With r2SCAN+U, we obtain for CrYF6 (R-3, No. 148) a maximum local magnetic moment of 2.39 μB, a μ_0M of 0.00 T and an energetic preference for ferromagnetism over the lowest-lying alternative ordering of -1 meV per magnetic atom. With r²SCAN, we obtain for AuLi3N6 (P3m1, No. 156) (remark: the magnetic order is undecided) a maximum local magnetic moment of 0.05 μB, a μ_0M of 0.04 T, a magnitude of the spin polarization at the Fermi level of 8 % and an energetic preference for ferromagnetism over the lowest-lying alternative ordering of 0.6 meV per magnetic atom.